DFT results

r2SCAN+rVV10 gives an Au-on-Rh substitution (6-fold site) in Rh7 Sb6 Yb4 (No. 229) (sublattice concentration 1/14) an electronic density of states near the Fermi level (within about 0.4 eV) of 3.781 states/eV per atom.

vdW-DF-cx gives Bi1 Cu1 O3 (No. 62) an electronic density of states near the Fermi level (within about 0.4 eV) of 0.454 states/eV per atom.

optB88-vdW gives Ag2 Sr5 Zn1 (No. 69) an electronic density of states near the Fermi level (within about 0.4 eV) of 0.811 states/eV per atom.

r²SCAN gives a Zr-on-Ta substitution in Al1 Nb2 Ta1 (No. 123) (sublattice concentration 1/8) an electronic density of states near the Fermi level (within about 0.4 eV) of 0.675 states/eV per atom.

SCAN predicts that a Pd-on-Nb substitution in 2H-NbS2 (sublattice concentration 1/8) (remark: doubtful: the cells may differ in a second way, such as a distortion that only some of them made, so their differences needn't come from the stated change) has an electronic density of states near the Fermi level (within about 0.4 eV) of 0.458 states/eV per atom.

v2-sregTM gives neutral antisite Al on the Ga sublattice (9-fold site) in Al1 Ga5 Sc4 (No. 83) (periodic cell with 30 atoms) an electronic density of states near the Fermi level (within about 0.4 eV) of 0.472 states/eV per atom.

LDA gives a neutral S vacancy defect (site 1 of 3) in Nb1 Pt1 S3 Se1 (No. 6) (periodic cell with 24 atoms) an electronic density of states near the Fermi level (within about 0.4 eV) of 0.366 states/eV per atom.

GGA-PBEsol predicts that Co1 Ga2 Ru1 (No. 225) has an electronic density of states near the Fermi level (within about 0.4 eV) of 0.605 states/eV per atom.